Calculated properties

H/Ge(111), reaction GeH4(g) + H* → GeH3* + H2(g) (exchange with a surface group; the molecule's Ge atom gives one of its own H atoms to the leaving group, and takes the surface's) at a surface Ge atom, A = 1.25 nm² per surface cell / rev-vdW-DF2//r2SCAN+rVV10 (remark: not checked against measurements) / energy of adsorption before reaction, with negative values for bound states: -0.13 eV / E(separated products) − E(separated reactants): -0.47 eV / energy of reaction from isolated reactants to adsorbed products, before any product desorbs: -0.51 eV / E_des of the gaseous product: 0.04 eV
(101) face of α-cristobalite (SiO2) bearing 4.9 single silanols (≡Si–OH) per square nanometre, reaction Zr-O-H* + Sn(NMe2)4 → Zr-O-Sn(NMe2)3* + HNMe2 (next cycle's ligand exchange; following O-H* + ZrCl4 → O-ZrCl3* + HCl and then O-ZrCl3* + H2O → O-ZrCl2(OH)* + HCl and then O-ZrCl2(OH)* + H2O → O-ZrCl(OH)2* + HCl and then O-ZrCl(OH)2* + H2O → O-Zr(OH)3* + HCl; the grafted Zr is bonded to one O and one OH of the surface), in-plane supercell area of 1.63 nm² / r2SCAN+rVV10 (remark: not checked against measurements) / energy change on reactant adsorption (adsorbed minus separated): -1.69 eV / net energy change from isolated reactants to isolated products: -1.20 eV / reaction energy from separated reactants to separated products at the most favorable site found: -1.38 eV / E(adsorbed products before desorption) − E(separated reactants): -2.40 eV / desorption energy E_des of the gaseous product: 1.20 eV
LiF(100), ligand transfer F* + BBr3 → Br* + BFBr2, which hands Br to a top Li atom (originally bonded to 5 F), 1.18 nm² cell / rev-vdW-DF2//r2SCAN+rVV10 (remark: not checked against measurements) / energy of adsorption before the reaction step (negative if bound): -0.66 eV / energy of reaction between the separated reactants and the separated products: -0.23 eV / energy of reaction from the isolated reactants to the adsorbed products, without desorption: -0.53 eV / desorption energy (E_des) of the gas-phase product: 0.30 eV
ScF3(100) surface at its five-coordinated site, ligand transfer F* + Zn(CH3)2 → CH3* + ZnF(CH3), which hands CH3 to a top Sc atom (originally bonded to 5 F), surface area of 1.62 nm² per cell / ωB97M-V//r2SCAN+rVV10 (remark: not checked against measurements) / energy of adsorption before the reaction step (negative if bound): -1.27 eV / energy of reaction from isolated reactants to desorbed products, with the surface in its most stable structure found: 1.73 eV